compound & space group & functional & DOS within ~0.2 eV of EF [states/eV per atom] \\
\hline
Zr2TaTe6 & C2/m, no. 12 & TPSS & 0.468 \\